Relaxed structures from a DFT study of Ti substituting for Si at the coincidence interface of tetragonal WSi2(110) with N-terminated TiN(111)

They can include metastable forms and reference structures, such as a clean host or a free molecule. Learned potentials proposed many of the starting structures, and made any amorphous part.

A periodic cell (N36Si51Ti28W26), relaxed in r2SCAN with the first 30 atoms held:
141
Lattice="9.0291 0 0 4.4596 7.8509 0 0.211 0.8546 23.8092" pbc="T T T"
Ti 1.488 0.871 19.346
Ti 7.527 0.857 19.289
Ti 6.018 3.502 19.304
Ti 9.008 3.496 19.255
Ti 4.458 6.132 19.273
Ti 7.488 6.1 19.286
Ti 10.525 6.139 19.298
Ti 4.536 0.872 19.383
Ti 3.003 3.52 19.427
N 1.38 2.684 20.333
N 7.472 7.735 20.333
N 4.603 2.68 20.39
N 3.004 5.223 20.354
N 8.992 5.24 20.44
N 4.514 7.879 20.362
N 10.48 7.886 20.368
N 7.53 2.649 20.507
N 6.009 5.255 20.503
W 7.517 4.397 21.996
Si 5.136 3.008 22.128
Si 9.947 2.996 22.067
Si 9.708 5.662 22.109
Si 7.502 7.181 22.072
Si 7.518 1.8 22.158
Si 5.261 5.669 22.156
W 2.986 4.462 22.406
W 5.163 8.274 22.364
W 9.798 8.267 22.392
Si 12.005 7.001 22.517
Si 2.984 1.752 22.559
Si 8.384 4.171 0.614
W 8.421 1.577 0.74
Si 6.187 2.893 0.678
W 6.146 5.485 0.74
Si 8.406 6.781 0.748
Si 1.651 0.253 0.823
Si 6.176 0.274 0.755
W 3.931 1.579 0.81
Si 10.664 2.901 0.752
Si 3.905 4.178 0.761
W 10.646 5.49 0.818
Si 3.892 6.813 0.794
Si 2.811 0.935 3.039
Si 7.323 0.938 3.003
Si 5.043 2.235 3.041
Si 9.542 2.233 3.016
W 2.778 3.536 3.043
W 7.29 3.543 3.02
Si 9.538 4.849 3.029
Si 5.04 4.854 3.006
Si 7.264 6.143 3.011
Si 11.766 6.146 3.033
W 5.005 7.464 3.044
W 9.517 7.471 3.042
Si 1.67 0.279 5.295
Si 6.178 0.274 5.288
W 3.92 1.596 5.311
W 8.437 1.587 5.296
Si 1.666 2.904 5.316
Si 6.178 2.903 5.29
Si 3.892 4.198 5.307
Si 8.41 4.197 5.296
W 6.15 5.513 5.301
W 10.667 5.506 5.304
Si 3.888 6.822 5.307
Si 8.407 6.826 5.297
W 9.52 7.474 7.548
Si 2.806 0.939 7.614
Si 7.301 0.942 7.551
Si 5.042 2.245 7.599
Si 9.568 2.253 7.571
W 7.309 3.54 7.552
W 2.783 3.557 7.624
Si 5.035 4.867 7.583
Si 9.552 4.866 7.619
Si 7.269 6.182 7.551
Si 11.776 6.154 7.59
W 4.999 7.5 7.552
W 6.135 5.558 9.702
Si 3.861 6.907 9.74
W 8.421 1.602 9.777
Si 6.202 2.925 9.841
Si 8.298 4.318 9.841
Si 8.395 6.845 9.828
Si 10.637 8.145 9.817
W 3.947 1.558 9.855
Si 1.69 2.799 9.916
W 10.644 5.563 9.895
Si 6.111 8.079 9.914
Si 4.035 4.195 9.966
W 9.303 3.515 11.979
Si 8.125 1.187 12.12
W 2.912 3.538 12.074
Ti 4.525 5.94 12.053
Si 10.381 6.139 12.243
Si 4.322 0.913 12.266
N 10.258 7.798 12.984
N 4.45 2.465 13.237
N 7.633 2.527 13.194
N 5.923 5.292 13.226
N 9.107 5.261 13.177
N 11.886 5.365 13.171
N 4.326 7.845 13.162
N 1.503 2.548 13.319
N 7.575 7.934 13.3
Ti 7.399 4.392 14.181
Ti 4.462 4.291 14.337
Ti 6.063 7.04 14.296
Ti 6.018 1.796 14.424
Ti 2.924 1.77 14.463
Ti 9.101 1.763 14.528
Ti 10.555 4.333 14.477
Ti 8.927 6.947 14.478
Ti 12.037 6.968 14.5
N 4.529 0.87 15.644
N 7.508 0.869 15.606
N 6.019 3.496 15.559
N 9.013 3.505 15.627
N 4.467 6.116 15.593
N 7.463 6.085 15.567
N 1.524 0.847 15.666
N 3.016 3.498 15.673
N 10.499 6.12 15.655
Ti 4.505 2.627 16.847
Ti 7.505 2.608 16.817
Ti 6 5.236 16.758
Ti 8.97 5.236 16.804
Ti 7.471 7.856 16.844
Ti 1.542 2.606 16.894
Ti 2.957 5.233 16.873
Ti 4.455 7.878 16.861
Ti 10.514 7.856 16.878
N 7.48 4.373 18.042
N 5.985 6.964 18.037
N 3.024 1.755 18.105
N 6.022 1.763 18.065
N 9.022 1.76 18.059
N 4.506 4.366 18.057
N 10.509 4.37 18.062
N 8.985 6.973 18.052
N 12.001 6.985 18.097

A periodic cell (N36Si51Ti28W26), relaxed in r2SCAN with the first 30 atoms held:
141
Lattice="9.0291 0 0 4.4596 7.8509 0 0.211 0.8546 23.8092" pbc="T T T"
Ti 1.488 0.871 19.346
Ti 7.527 0.857 19.289
Ti 6.018 3.502 19.304
Ti 9.008 3.496 19.255
Ti 4.458 6.132 19.273
Ti 7.488 6.1 19.286
Ti 10.525 6.139 19.298
Ti 4.536 0.872 19.383
Ti 3.003 3.52 19.427
N 1.38 2.684 20.333
N 7.472 7.735 20.333
N 4.603 2.68 20.39
N 3.004 5.223 20.354
N 8.992 5.24 20.44
N 4.514 7.879 20.362
N 10.48 7.886 20.368
N 7.53 2.649 20.507
N 6.009 5.255 20.503
W 7.517 4.397 21.996
Si 5.136 3.008 22.128
Si 9.947 2.996 22.067
Si 9.708 5.662 22.109
Si 7.502 7.181 22.072
Si 7.518 1.8 22.158
Si 5.261 5.669 22.156
W 2.986 4.462 22.406
W 5.163 8.274 22.364
W 9.798 8.267 22.392
Si 12.005 7.001 22.517
Si 2.984 1.752 22.559
Si 8.385 4.164 0.61
W 8.422 1.569 0.736
Si 1.635 2.894 0.749
Si 6.189 2.886 0.674
W 6.147 5.48 0.737
Si 8.408 6.775 0.745
Si 1.652 0.246 0.82
Si 6.178 0.268 0.752
W 3.933 1.573 0.807
Si 3.906 4.172 0.758
W 10.648 5.484 0.814
Si 3.893 6.806 0.792
Si 2.813 0.922 3.033
Si 7.326 0.926 3.002
Si 5.048 2.223 3.034
Si 9.542 2.22 3.01
W 2.779 3.523 3.038
W 7.293 3.529 3.014
Si 5.043 4.842 2.998
Si 9.54 4.835 3.026
Si 7.266 6.131 3.005
Si 11.767 6.133 3.027
W 5.005 7.453 3.038
W 9.521 7.46 3.037
Si 1.67 0.26 5.293
Si 6.188 0.256 5.293
W 3.929 1.575 5.302
W 8.437 1.57 5.295
Si 1.662 2.88 5.3
Si 6.185 2.885 5.286
Si 3.891 4.177 5.293
Si 8.411 4.176 5.295
W 6.155 5.494 5.285
W 10.668 5.486 5.303
Si 3.887 6.802 5.291
Si 8.42 6.809 5.278
Si 5.028 4.839 7.54
Si 7.303 6.162 7.505
W 5.008 7.465 7.534
Si 2.824 0.923 7.568
Si 7.33 0.921 7.581
Si 5.052 2.218 7.596
Si 9.554 2.222 7.607
W 2.777 3.522 7.59
W 7.305 3.53 7.567
Si 9.56 4.837 7.608
Si 11.79 6.143 7.604
W 9.538 7.455 7.557
W 6.123 5.515 9.648
Si 6.152 8.042 9.71
W 8.477 1.606 9.816
Si 3.93 4.198 9.826
Si 8.321 4.326 9.833
Si 8.409 6.811 9.843
Si 10.685 8.098 9.81
W 3.956 1.513 9.876
Si 1.736 2.828 9.925
Si 6.238 2.862 9.88
W 10.651 5.497 9.886
Si 3.903 6.886 9.892
Si 5.324 4.929 11.796
W 9.094 3.283 11.939
Ti 1.447 0.888 12.13
W 3.034 3.579 12.083
Si 4.423 0.895 12.269
Si 10.407 6.098 12.28
N 10.246 7.764 13.003
N 4.493 2.441 13.228
N 7.62 2.689 13.238
N 9.111 5.243 13.214
N 11.824 5.379 13.216
N 7.519 7.964 13.229
N 1.515 2.578 13.28
N 5.975 5.235 13.336
N 4.569 7.888 13.315
Ti 6.158 1.879 14.328
Ti 4.415 4.332 14.339
Ti 7.543 4.425 14.3
Ti 12.144 7.027 14.35
Ti 9.037 1.756 14.425
Ti 6.012 6.983 14.422
Ti 2.982 1.772 14.513
Ti 10.51 4.315 14.462
Ti 8.911 6.983 14.5
N 4.527 0.889 15.641
N 7.517 0.881 15.578
N 6.015 3.494 15.572
N 4.469 6.118 15.591
N 7.487 6.098 15.624
N 10.499 6.131 15.631
N 1.521 0.871 15.683
N 3.023 3.514 15.657
N 9.005 3.516 15.653
Ti 7.534 2.617 16.824
Ti 6.019 5.241 16.783
Ti 8.977 5.267 16.84
Ti 1.541 2.64 16.88
Ti 4.492 2.616 16.869
Ti 2.978 5.25 16.858
Ti 7.492 7.83 16.876
Ti 4.448 7.896 16.851
Ti 10.505 7.873 16.852
N 5.976 6.974 18.045
N 3.024 1.762 18.104
N 6.03 1.763 18.06
N 9.024 1.762 18.061
N 4.505 4.368 18.058
N 7.488 4.372 18.055
N 10.519 4.378 18.065
N 8.997 6.99 18.065
N 12.003 6.999 18.084

A periodic cell (N36Si51Ti28W26), relaxed in r2SCAN with the first 30 atoms held:
141
Lattice="9.0291 0 0 4.4596 7.8509 0 0.211 0.8546 23.8092" pbc="T T T"
Ti 1.488 0.871 19.346
Ti 7.527 0.857 19.289
Ti 6.018 3.502 19.304
Ti 9.008 3.496 19.255
Ti 4.458 6.132 19.273
Ti 7.488 6.1 19.286
Ti 10.525 6.139 19.298
Ti 4.536 0.872 19.383
Ti 3.003 3.52 19.427
N 1.38 2.684 20.333
N 7.472 7.735 20.333
N 4.603 2.68 20.39
N 3.004 5.223 20.354
N 8.992 5.24 20.44
N 4.514 7.879 20.362
N 10.48 7.886 20.368
N 7.53 2.649 20.507
N 6.009 5.255 20.503
W 7.517 4.397 21.996
Si 5.136 3.008 22.128
Si 9.947 2.996 22.067
Si 9.708 5.662 22.109
Si 7.502 7.181 22.072
Si 7.518 1.8 22.158
Si 5.261 5.669 22.156
W 2.986 4.462 22.406
W 5.163 8.274 22.364
W 9.798 8.267 22.392
Si 12.005 7.001 22.517
Si 2.984 1.752 22.559
Si 8.375 4.178 0.605
Si 6.169 0.282 0.746
W 8.412 1.583 0.725
Si 6.178 2.9 0.665
Si 10.653 2.907 0.741
W 6.137 5.494 0.727
Si 8.397 6.787 0.738
Si 1.64 0.261 0.814
W 3.923 1.587 0.799
Si 3.897 4.185 0.752
W 10.636 5.496 0.807
Si 3.881 6.82 0.787
Si 2.791 0.945 3.019
Si 7.305 0.949 2.989
Si 5.029 2.247 3.021
Si 9.522 2.243 2.998
W 2.759 3.546 3.023
W 7.274 3.554 2.995
Si 5.022 4.865 2.986
Si 9.519 4.859 3.012
Si 7.247 6.156 2.993
Si 11.747 6.157 3.017
W 4.985 7.475 3.024
W 9.5 7.484 3.022
Si 1.639 0.291 5.276
Si 6.155 0.289 5.273
W 3.897 1.606 5.279
W 8.406 1.607 5.266
Si 1.631 2.916 5.282
Si 6.158 2.919 5.268
Si 3.862 4.212 5.273
Si 8.385 4.214 5.28
W 6.128 5.524 5.26
W 10.637 5.524 5.28
Si 3.857 6.837 5.283
Si 8.385 6.841 5.264
Si 7.275 0.957 7.55
Si 5.016 2.266 7.541
W 7.279 3.566 7.542
Si 4.991 4.886 7.511
Si 7.26 6.212 7.495
W 4.956 7.52 7.506
W 9.493 7.489 7.533
Si 2.763 0.956 7.552
Si 9.524 2.269 7.556
W 2.728 3.582 7.55
Si 9.514 4.882 7.611
Si 11.741 6.18 7.579
W 6.084 5.573 9.615
W 3.903 1.623 9.722
W 8.405 1.586 9.789
Si 6.15 2.918 9.8
Si 3.884 4.245 9.791
Si 3.861 6.879 9.805
Si 6.092 8.114 9.814
Si 10.587 8.148 9.82
Si 1.674 2.814 9.898
Si 8.264 4.341 9.881
W 10.617 5.552 9.886
Si 8.337 6.899 9.86
Si 5.326 4.946 11.76
W 9.382 3.525 11.961
W 3.043 3.544 12.053
Ti 4.426 0.843 12.235
Si 8.224 1.173 12.154
Si 10.539 6.068 12.289
N 10.475 7.71 13.126
N 7.67 2.535 13.198
N 9.164 5.24 13.183
N 4.488 2.514 13.274
N 1.555 2.578 13.322
N 5.984 5.202 13.309
N 2.891 5.313 13.257
N 7.538 7.875 13.306
N 4.4 7.95 13.297
Ti 7.548 4.311 14.222
Ti 6.031 7.044 14.286
Ti 2.952 1.758 14.442
Ti 6.026 1.757 14.436
Ti 4.471 4.297 14.408
Ti 12.037 6.981 14.424
Ti 9.128 1.768 14.548
Ti 10.557 4.319 14.516
Ti 8.967 6.927 14.483
N 4.545 0.86 15.648
N 7.533 0.869 15.633
N 6.034 3.49 15.588
N 9.001 3.52 15.645
N 4.486 6.109 15.603
N 7.48 6.08 15.581
N 1.544 0.834 15.667
N 3.036 3.487 15.684
N 10.519 6.112 15.68
Ti 7.517 2.623 16.833
Ti 6.029 5.243 16.777
Ti 8.983 5.233 16.82
Ti 1.551 2.608 16.88
Ti 4.512 2.609 16.873
Ti 2.982 5.246 16.875
Ti 4.464 7.851 16.867
Ti 7.492 7.862 16.852
Ti 10.53 7.85 16.887
N 5.996 6.966 18.038
N 3.029 1.749 18.109
N 6.028 1.758 18.072
N 9.029 1.756 18.059
N 4.514 4.363 18.058
N 7.491 4.368 18.053
N 10.517 4.367 18.067
N 8.993 6.975 18.059
N 12.009 6.981 18.101

A periodic cell (N36Si51Ti28W26), relaxed in r2SCAN with the first 30 atoms held:
141
Lattice="9.0291 0 0 4.4596 7.8509 0 0.211 0.8546 23.8092" pbc="T T T"
Ti 1.488 0.871 19.346
Ti 7.527 0.857 19.289
Ti 6.018 3.502 19.304
Ti 9.008 3.496 19.255
Ti 4.458 6.132 19.273
Ti 7.488 6.1 19.286
Ti 10.525 6.139 19.298
Ti 4.536 0.872 19.383
Ti 3.003 3.52 19.427
N 1.38 2.684 20.333
N 7.472 7.735 20.333
N 4.603 2.68 20.39
N 3.004 5.223 20.354
N 8.992 5.24 20.44
N 4.514 7.879 20.362
N 10.48 7.886 20.368
N 7.53 2.649 20.507
N 6.009 5.255 20.503
W 7.517 4.397 21.996
Si 5.136 3.008 22.128
Si 9.947 2.996 22.067
Si 9.708 5.662 22.109
Si 7.502 7.181 22.072
Si 7.518 1.8 22.158
Si 5.261 5.669 22.156
W 2.986 4.462 22.406
W 5.163 8.274 22.364
W 9.798 8.267 22.392
Si 12.005 7.001 22.517
Si 2.984 1.752 22.559
Si 8.385 4.157 0.604
Si 6.178 0.26 0.747
W 8.423 1.561 0.726
Si 1.634 2.886 0.741
Si 6.189 2.877 0.666
W 6.147 5.471 0.725
Si 8.406 6.766 0.737
Si 1.652 0.238 0.814
W 3.933 1.565 0.801
Si 3.907 4.164 0.752
W 10.646 5.475 0.806
Si 3.893 6.798 0.786
Si 2.812 0.906 3.022
Si 7.324 0.909 2.989
Si 5.046 2.206 3.024
Si 9.541 2.204 2.999
W 2.777 3.508 3.023
W 7.291 3.513 2.995
Si 5.042 4.826 2.986
Si 9.537 4.819 3.007
Si 7.265 6.116 2.992
Si 11.768 6.117 3.014
W 5.006 7.437 3.024
W 9.52 7.443 3.023
Si 1.672 0.236 5.28
Si 6.183 0.232 5.273
W 3.925 1.55 5.285
W 8.435 1.547 5.269
Si 1.662 2.855 5.283
Si 6.181 2.857 5.27
Si 3.892 4.153 5.271
Si 8.409 4.152 5.274
W 6.155 5.467 5.26
W 10.667 5.464 5.276
Si 3.89 6.782 5.279
Si 8.414 6.785 5.264
W 7.308 3.481 7.537
Si 5.03 4.806 7.511
Si 7.298 6.135 7.491
Si 11.788 6.111 7.543
W 5.005 7.447 7.511
W 9.527 7.423 7.528
Si 2.808 0.882 7.586
Si 7.312 0.88 7.555
Si 5.047 2.181 7.579
Si 9.564 2.19 7.56
W 2.777 3.483 7.557
Si 9.548 4.802 7.569
W 6.133 5.482 9.613
W 3.963 1.509 9.835
W 8.447 1.494 9.792
Si 6.196 2.821 9.832
Si 3.932 4.152 9.795
Si 8.316 4.232 9.806
W 10.658 5.435 9.765
Si 3.908 6.783 9.777
Si 8.406 6.77 9.837
Si 10.65 8.016 9.842
Si 1.714 2.738 9.911
Si 6.13 8.022 9.851
Si 5.336 4.944 11.762
W 9.372 3.575 11.953
W 3.009 3.629 12.059
Si 8.179 1.186 12.163
Ti 10.511 6.131 12.245
Si 4.349 0.966 12.281
N 10.303 7.984 13.069
N 7.669 2.563 13.191
N 9.048 5.232 13.194
N 4.449 2.52 13.275
N 1.534 2.614 13.309
N 5.968 5.237 13.314
N 2.955 5.334 13.284
N 4.379 7.972 13.299
N 7.582 7.964 13.29
Ti 6.029 7.075 14.244
Ti 7.54 4.337 14.251
Ti 6.002 1.765 14.446
Ti 4.437 4.361 14.42
Ti 2.93 1.795 14.46
Ti 10.542 4.361 14.518
Ti 8.951 6.964 14.46
Ti 12.056 6.982 14.455
Ti 9.11 1.794 14.551
N 7.514 0.894 15.63
N 6.017 3.513 15.6
N 4.488 6.14 15.603
N 7.466 6.117 15.572
N 1.533 0.852 15.659
N 4.526 0.889 15.656
N 3.02 3.512 15.688
N 8.991 3.54 15.651
N 10.503 6.148 15.67
Ti 7.509 2.642 16.839
Ti 6.016 5.259 16.778
Ti 8.973 5.252 16.821
Ti 7.483 7.879 16.847
Ti 1.528 2.639 16.879
Ti 4.501 2.633 16.878
Ti 2.962 5.258 16.878
Ti 4.454 7.878 16.858
Ti 10.513 7.874 16.883
N 5.987 6.979 18.038
N 3.019 1.761 18.107
N 6.021 1.77 18.072
N 9.025 1.763 18.062
N 4.507 4.378 18.06
N 7.483 4.385 18.054
N 10.511 4.381 18.07
N 8.986 6.988 18.058
N 12.003 6.992 18.102

A periodic cell (N36Si51Ti28W26), relaxed in r2SCAN with the first 30 atoms held:
141
Lattice="9.0291 0 0 4.4596 7.8509 0 0.211 0.8546 23.8092" pbc="T T T"
Ti 1.488 0.871 19.346
Ti 7.527 0.857 19.289
Ti 6.018 3.502 19.304
Ti 9.008 3.496 19.255
Ti 4.458 6.132 19.273
Ti 7.488 6.1 19.286
Ti 10.525 6.139 19.298
Ti 4.536 0.872 19.383
Ti 3.003 3.52 19.427
N 1.38 2.684 20.333
N 7.472 7.735 20.333
N 4.603 2.68 20.39
N 3.004 5.223 20.354
N 8.992 5.24 20.44
N 4.514 7.879 20.362
N 10.48 7.886 20.368
N 7.53 2.649 20.507
N 6.009 5.255 20.503
W 7.517 4.397 21.996
Si 5.136 3.008 22.128
Si 9.947 2.996 22.067
Si 9.708 5.662 22.109
Si 7.502 7.181 22.072
Si 7.518 1.8 22.158
Si 5.261 5.669 22.156
W 2.986 4.462 22.406
W 5.163 8.274 22.364
W 9.798 8.267 22.392
Si 12.005 7.001 22.517
Si 2.984 1.752 22.559
Si 8.381 4.161 0.609
W 8.418 1.565 0.731
Si 6.184 2.882 0.671
Si 10.658 2.889 0.745
W 6.143 5.475 0.731
Si 8.402 6.77 0.742
Si 1.648 0.242 0.818
Si 6.174 0.265 0.752
W 3.928 1.569 0.804
Si 3.903 4.168 0.756
W 10.642 5.479 0.809
Si 3.888 6.802 0.79
Si 2.803 0.913 3.028
Si 7.315 0.917 2.998
Si 5.039 2.215 3.032
Si 9.532 2.211 3.01
W 2.769 3.516 3.028
W 7.283 3.522 3.002
Si 5.032 4.834 2.993
Si 9.529 4.829 3.016
Si 7.259 6.126 3.001
Si 11.76 6.127 3.024
W 4.997 7.445 3.03
W 9.512 7.452 3.028
Si 1.656 0.248 5.283
Si 6.174 0.248 5.288
W 3.912 1.563 5.287
W 8.42 1.56 5.282
Si 1.647 2.869 5.289
Si 6.17 2.869 5.283
Si 3.878 4.167 5.282
Si 8.398 4.168 5.278
W 6.14 5.48 5.264
W 10.654 5.478 5.285
Si 3.872 6.796 5.297
Si 8.406 6.801 5.288
W 7.293 3.512 7.543
Si 5.007 4.824 7.517
Si 7.28 6.155 7.487
W 9.508 7.438 7.537
W 4.989 7.461 7.523
Si 2.783 0.907 7.582
Si 7.269 0.886 7.644
Si 5.033 2.184 7.579
Si 9.546 2.212 7.555
W 2.756 3.511 7.553
Si 9.534 4.819 7.595
Si 11.748 6.134 7.584
W 6.112 5.509 9.623
W 8.448 1.54 9.802
W 3.904 1.561 9.839
Si 6.165 2.816 9.768
Si 3.918 4.179 9.803
Si 8.287 4.261 9.842
Si 3.856 6.815 9.752
Si 8.393 6.81 9.764
Si 6.109 8.05 9.842
Si 1.694 2.783 9.914
W 10.643 5.431 9.869
Ti 10.625 8.061 10.549
Si 5.321 4.959 11.769
W 9.356 3.506 11.978
W 3.019 3.599 12.085
Si 8.244 1.186 12.177
Si 4.224 0.948 12.252
Si 10.453 6.013 12.253
N 10.268 7.797 12.751
N 4.473 2.451 13.25
N 7.657 2.547 13.202
N 9.12 5.25 13.185
N 11.861 5.393 13.235
N 1.545 2.586 13.323
N 5.98 5.234 13.314
N 7.559 7.938 13.295
N 4.394 7.955 13.312
Ti 7.542 4.333 14.243
Ti 6.025 7.064 14.267
Ti 6.035 1.828 14.439
Ti 4.441 4.328 14.365
Ti 2.936 1.79 14.488
Ti 10.554 4.339 14.52
Ti 8.937 6.958 14.455
Ti 12.094 6.957 14.472
Ti 9.13 1.793 14.562
N 4.546 0.875 15.632
N 7.517 0.885 15.621
N 6.021 3.5 15.572
N 8.993 3.542 15.649
N 4.483 6.127 15.585
N 7.488 6.113 15.563
N 1.541 0.84 15.67
N 3.039 3.514 15.682
N 10.51 6.143 15.655
Ti 7.519 2.626 16.839
Ti 6.016 5.249 16.761
Ti 8.986 5.254 16.813
Ti 1.538 2.628 16.884
Ti 4.511 2.618 16.864
Ti 2.97 5.249 16.872
Ti 4.462 7.883 16.867
Ti 7.495 7.871 16.851
Ti 10.517 7.864 16.875
N 7.486 4.381 18.048
N 5.992 6.969 18.036
N 3.026 1.758 18.109
N 6.027 1.766 18.068
N 9.027 1.763 18.067
N 4.514 4.373 18.058
N 10.515 4.38 18.07
N 8.991 6.984 18.055
N 12.007 6.988 18.098

A periodic cell (N36Si51Ti28W26), relaxed in r2SCAN with the first 30 atoms held:
141
Lattice="9.0291 0 0 4.4596 7.8509 0 0.211 0.8546 23.8092" pbc="T T T"
Ti 1.488 0.871 19.346
Ti 7.527 0.857 19.289
Ti 6.018 3.502 19.304
Ti 9.008 3.496 19.255
Ti 4.458 6.132 19.273
Ti 7.488 6.1 19.286
Ti 10.525 6.139 19.298
Ti 4.536 0.872 19.383
Ti 3.003 3.52 19.427
N 1.38 2.684 20.333
N 7.472 7.735 20.333
N 4.603 2.68 20.39
N 3.004 5.223 20.354
N 8.992 5.24 20.44
N 4.514 7.879 20.362
N 10.48 7.886 20.368
N 7.53 2.649 20.507
N 6.009 5.255 20.503
W 7.517 4.397 21.996
Si 5.136 3.008 22.128
Si 9.947 2.996 22.067
Si 9.708 5.662 22.109
Si 7.502 7.181 22.072
Si 7.518 1.8 22.158
Si 5.261 5.669 22.156
W 2.986 4.462 22.406
W 5.163 8.274 22.364
W 9.798 8.267 22.392
Si 12.005 7.001 22.517
Si 2.984 1.752 22.559
Si 8.388 4.164 0.617
W 8.426 1.568 0.739
Si 6.191 2.885 0.681
W 6.149 5.479 0.738
Si 8.41 6.774 0.749
Si 1.655 0.246 0.825
Si 6.18 0.268 0.757
W 3.935 1.572 0.809
Si 1.638 2.894 0.753
Si 3.909 4.171 0.762
W 10.65 5.483 0.816
Si 3.896 6.806 0.796
Si 2.817 0.92 3.041
Si 7.331 0.924 3.009
Si 5.048 2.22 3.046
Si 9.548 2.219 3.021
W 2.784 3.523 3.041
W 7.297 3.529 3.013
Si 5.047 4.842 3.007
Si 9.545 4.835 3.032
Si 7.271 6.132 3.014
Si 11.775 6.134 3.034
W 5.011 7.452 3.043
W 9.525 7.459 3.039
Si 1.679 0.26 5.305
Si 6.189 0.255 5.293
W 3.928 1.572 5.313
W 8.441 1.576 5.296
Si 1.67 2.876 5.32
Si 6.188 2.882 5.288
Si 3.898 4.178 5.301
Si 8.419 4.177 5.3
W 6.167 5.487 5.287
W 10.674 5.487 5.297
Si 3.899 6.805 5.326
Si 8.419 6.81 5.3
Si 7.282 6.192 7.539
W 4.99 7.456 7.517
Si 7.324 0.914 7.576
Si 5.054 2.219 7.583
Si 9.583 2.196 7.616
W 2.782 3.525 7.598
W 7.312 3.523 7.56
Si 5.04 4.846 7.552
Si 9.565 4.835 7.602
Si 11.793 6.139 7.598
W 9.537 7.453 7.56
Si 2.793 0.901 7.687
W 6.173 5.532 9.702
W 8.417 1.591 9.84
Si 6.207 2.891 9.832
Si 3.927 4.214 9.826
Si 8.359 4.284 9.804
Si 8.369 6.826 9.813
Si 4.009 6.898 9.819
Si 10.674 8.073 9.825
W 3.99 1.55 9.868
Si 1.719 2.691 9.909
W 10.658 5.504 9.883
Ti 6.345 8.002 11.194
Si 5.316 4.943 11.799
W 9.343 3.495 11.984
W 3.034 3.629 12.106
Si 4.426 0.927 12.244
Si 8.081 1.166 12.164
Si 10.447 6.11 12.236
N 10.289 7.799 12.967
N 7.495 7.938 13.091
N 4.483 2.444 13.236
N 7.636 2.548 13.2
N 9.121 5.253 13.155
N 11.855 5.403 13.216
N 4.407 7.963 13.226
N 1.537 2.598 13.292
N 5.977 5.218 13.339
Ti 7.538 4.333 14.254
Ti 5.979 7.036 14.322
Ti 2.934 1.777 14.439
Ti 4.429 4.33 14.368
Ti 8.91 6.941 14.445
Ti 12.061 6.958 14.44
Ti 6.035 1.804 14.468
Ti 9.116 1.786 14.538
Ti 10.544 4.353 14.506
N 4.512 0.864 15.609
N 7.52 0.88 15.612
N 6.01 3.495 15.581
N 8.993 3.532 15.64
N 4.47 6.122 15.584
N 7.466 6.098 15.568
N 10.486 6.141 15.643
N 1.532 0.846 15.657
N 3.028 3.503 15.666
Ti 7.518 2.621 16.838
Ti 6.01 5.242 16.76
Ti 8.97 5.252 16.809
Ti 7.483 7.866 16.838
Ti 1.531 2.619 16.866
Ti 4.495 2.612 16.861
Ti 2.969 5.248 16.861
Ti 4.448 7.887 16.851
Ti 10.503 7.858 16.86
N 7.483 4.378 18.049
N 5.984 6.97 18.031
N 3.02 1.755 18.101
N 6.021 1.762 18.065
N 9.025 1.76 18.065
N 4.502 4.369 18.056
N 10.512 4.378 18.058
N 8.983 6.983 18.051
N 12.002 6.989 18.093
